First-principles data

GaF3(01-12) with one added GaF3 unit, reaction Ga* + F* + HCl(g) → GaCl* + HF(g) at the added Ga atom (originally bonded to 6 F), 2.01 nm² cell; ωB97M-V//r²SCAN+rVV10 (remark: not checked against measurements); ΔE of ligand uptake -0.36 eV
bare W(110), reaction Hf(MeCp)2Me(OMe) → C14H19HfO* + H* (by C-H scission; Hf(MeCp)2Me(OMe) = methoxo(methyl)bis(methylcyclopentadienyl)hafnium) at a full inhibitor layer of acetic acid (bound by AcOH → C2H3O2* + ½ H2; 7.4 per nm²), 1.48 nm² cell, gas at 10 Pa; transition-state theory on rev-vdW-DF2//r²SCAN+rVV10 (remark: not checked against measurements; from a constrained structure, not a true saddle; the inhibitors move aside, over an unknown barrier; with estimated vibrations); log10 of the reaction probability per impingement at T = 250 °C -49.6
adsorbed CHNH on Si-terminated C54-TiSi<sub>2</sub>(111); r²SCAN+rVV10//rev-vdW-DF2 (remark: the same calculation in rev-vdW-DF2 missed its lab check); E<sub>form</sub> (ref. CH<sub>4</sub>(g), NH<sub>3</sub>(g), H<sub>2</sub>(g)) 1.21 eV
the gas-phase dissociative electron attachment e⁻ + SnEtCl3 → SnCl3 + C2H5⁻; r²SCAN-D4//ωB97X-D3(BJ) (remark: not checked against measurements); E<sub>th</sub> (thermochemical, 0 K) 2.89 eV
shorted MFM stack of TaN(110)/o-Hf<sub>0.5</sub>Zr<sub>0.5</sub>O<sub>2</sub>(001) (Pca21)/TaN(110), abrupt monodomain MFM stack, ordered alloy of 8 cation layers, rs-TaN strained to the ferroelectric's lattice, P with respect to cubic fluorite; r²SCAN+rVV10 (remark: this method missed its lab check; includes any change in the interface's bonding); change in the interfacial barrier E<sub>C</sub> − E<sub>F</sub> on ferroelectric switching (P away from minus toward the electrode) 0.67 eV; change in electron Schottky barrier height on polarization reversal, scaled to a thick film (P away from minus toward the electrode) 0.81 eV; effective screening length 0.066 Å
free pair of neutral silver and rhenium atoms, lowest electronic state found, unrestricted calculation; scalar-relativistic CCSD(T) (remark: unlike r2SCAN's); N↑ − N↓ at 1.4 Å separation 2
O<sub>2</sub> as a molecular interstitial in an amorphous oxide with cation composition Ga:Zn = 2:1, next to a cavity, relaxed structure at charge 0: triplet O<sub>2</sub> bound to Zn through one O at 2.34 Å, second O not metal-bound; HSE06 (relaxed in HSE06) (remark: a learned potential made the glass; not checked against measurements, and a related check on crystals missed; one site in one model; includes a lasting rearrangement of the glass); (0/−2) thermodynamic transition level below the conduction band edge 0.94 eV; (0/−1) thermodynamic transition level below the conduction band edge 1.18 eV
amorphous phase of SiO<sub>2</sub>, reaction Si-O + H2 → Si-H + H-O of one molecule with one Si-O bond, for one 1.62 Å Si–O bond chosen for its low-energy transition state, attacked Si coordinated by 4 O, leaving O by 2 Si, Si–O–Si angle 132°; PBE0-D3(BJ) on r²SCAN+rVV10 geometries (remark: the same calculation in r2SCAN+rVV10 missed its lab check on reaction energies; a learned potential made the glass); energy change on reaction, starting from the free gas and the gas-free glass (negative when favoured) 0.43 eV
amorphous In-Ga oxide (In:Ga = 1:1), O atom (neighbours Ga at 1.86 Å (which has 5 O), In at 2.05 Å (5 O), In at 2.24 Å (6 O)), defect-free, quenched sample 3, 1 eV broadening, energy scale calibrated to ZnO's measured peak; LAK with a full core hole on r²SCAN geometries (remark: such values missed their lab check; a learned potential made the glass); O K-edge absorption onset at a cross section of 0.25 Mb 531.24 eV; spectral centroid E<sub>c</sub> of the oxygen K-edge absorption in the range 528 to 548 eV 538.83 eV; energy of the 1st of 4 peaks in the oxygen K-edge X-ray absorption spectrum 532.4 eV; O K-edge absorption peak energy (2nd of 4 peaks) 534.1 eV; energy of the 3rd of 4 peaks in the O K-edge XAS spectrum 539.9 eV; position of the 4th of 4 absorption peaks at the O K edge 546.4 eV
the second intermediate in the aqueous cleavage of the Ge-H bond of GeH(SiH3)(OH)-H (a cluster model of SiGe) by OH⁻, 3 further explicit waters, etchant at 1 mol/L, associative path; at this point: with the bond broken and a new group on the center; ωB97M-V/SMD//B3LYP-D4; net atomic charge of the germanium centre from intrinsic atomic orbitals 1.01 e; IAO partial charge of the leaving hydrogen atom -0.54 e
monoclinic hafnia, C in an interstitial position, overall spin moment 0 μB when the defect charge is 0, 1 μB when it is -1, metastable arrangement when it is 0; HISS + one-dimensional multiphonon theory with HSE06 coupling (remark: a lower electronic state was found; one charge is never the lowest (negative U); depends on where the coupling is taken; such values missed their lab check badly, and real capture can be far faster); direct MPE electron capture cross section at 300 K (initial charge 0) 8.6e-16 cm²
O interstitial near the amorphous Al<sub>2</sub>O<sub>3</sub>/amorphous InGa<sub>3</sub>Zn<sub>2</sub>O<sub>8</sub> interface, 1.2 Å into the amorphous Al2O3 from interface 2, bonded to 1 Ga + 1 O + 1 Zn at charge +2, bonded to 2 Al + 1 Zn at charge -2; hybrid DFT (HSE06) (remark: one site in one model; includes a wider rearrangement of the stack; not converged with the cell's size; this method missed its lab check); U_eff (q = -1) -0.74 eV
Ca-Au-In compound CaAuIn in Pnma, r²SCAN geometry, b < a < c setting; DFT (r2SCAN); G/A (ballistic) across (001) 0.355 ×10¹⁵ S/m²; G/A (ballistic) across (100) 0.269 ×10¹⁵ S/m²; G/A (ballistic) across (010) 0.393 ×10¹⁵ S/m²; G/A (ballistic) across (110) 0.367 ×10¹⁵ S/m²; G/A (ballistic) across (101) 0.327 ×10¹⁵ S/m²; G/A (ballistic) across (011) 0.394 ×10¹⁵ S/m²
gaseous RuCp(dmpd), name: (cyclopentadienyl)(2,4-dimethylpentadienyl)ruthenium; ωB97M-V//ωB97X-D3(BJ) (remark: not checked against measurements); vertical ionization potential 7.05 eV; IE_ad 6.62 eV
amorphous Si<sub>2</sub>N<sub>2</sub>O substrate exposing 1.7 NH<sub>2</sub>, 3.4 OH and 3.4 NH sites per square nanometer, reaction O-H* + SiHCl3 → O-SiHCl2* + HCl, cell footprint 1.18 nm²; rev-vdW-DF2//r²SCAN+rVV10 (remark: not checked against measurements; its edge-sharing tetrahedra may be unusually reactive; one patch of a glass that a learned potential made; the slab has a lower form); ΔE, separated reactants → separated products -0.49 eV
gas-phase electron-impact dissociative ionization IrH(CO) + e⁻ → H⁺ + Ir(CO) + 2e⁻; PBE0-D3(BJ)//ωB97X-D3(BJ) (remark: not checked against measurements; includes a large, rough spin-orbit shift); E<sub>th</sub> (thermochemical, 0 K) 16.33 eV
C monomer on Mo(110); RPBE (remark: the same calculation in r2SCAN+rVV10 missed its lab check on barriers); adatom migration barrier for hopping in the most favourable direction 1.007 eV
gaseous SnF2, name: tin difluoride; ωB97X-D3(BJ); Sn–F distance (center to ligand) 1.934 Å; F–Sn–F valence angle 96 degrees
Si impurity at the Σ5 (310)[001] symmetric tilt grain boundary in face-centered cubic Rh, energetically preferred interstitial position, 0.91 nm² of boundary area per solute atom; DFT (r2SCAN) (remark: this method missed its lab check); E<sub>seg</sub> vs. substitutional solute in bulk Rh (E<sub>seg</sub> < 0: segregation favored) -0.65 eV
gaseous IrCp(CO)(SMe2), name: carbonyl(cyclopentadienyl)(dimethyl sulfide)iridium; ωB97X-D3(BJ); zero-point energy 4.694 eV
CaCu5-type SrCu5 in P6/mmm, (10-10) top surface, current in that plane and perpendicular to [0001], single crystal with fully diffuse surfaces; r²SCAN + a Boltzmann size-effect model (remark: not checked against measurements; its bulk resistivity comes from a calculation that missed its lab check); 295 K resistivity of a 5 nm-thick film 22.4 μΩ cm; 295 K resistivity of a 10 nm-thick film 18.6 μΩ cm; 295 K resistivity of a 20 nm-thick film 16.3 μΩ cm
Cl-passivated Si(111) (one Cl per top Si atom) in which 7.8 Cl/nm² have been swapped for F, removal of one surface atom as SiF4(g), simulation cell with a 1.15 nm² cross-section parallel to the surface; HSE06//r²SCAN+rVV10 (remark: not checked against measurements; an upper bound); removal energy of the most easily removed site found, with surface species providing any ligands 4.84 eV
the aqueous cleavage of the Si-N bond of Si(NH2)2F-NHSiH3 (a cluster model of silicon nitride) by acid hydrolysis with H3O⁺, 2 further explicit waters, etchant at 1 mol/L, an alternative to the lowest path found, associative path; ωB97M-V/C-PCM//B3LYP-D4 (remark: this method missed its lab check; rough, as a constrained structure stands in for a saddle; ωB97M-V's Si-N barriers are far below those from measured etch rates); Δ‡G at 25 °C (greatest increase from the reactants or any preceding local minimum) 69.1 kJ/mol
gaseous RuCpEt(CO), name: carbonyl(cyclopentadienyl)(ethyl)ruthenium; ωB97M-V//ωB97X-D3(BJ); Ru 4d character of the excess-electron orbital in the rearranged anion 60 %; C 2p character of the excess-electron orbital in the rearranged anion 30 %; excess-electron orbital RMS radius, rearranged anion 1.8 Å